| crystal | space group | method | remark | enthalpy of formation [eV per atom] |
|---|---|---|---|---|
| Ba<sub>2</sub>PbZr<sub>3</sub>O<sub>9</sub> | C2 | optB86b-vdW | doubtful: it includes the strain energy of another functional's geometry | -3.30 |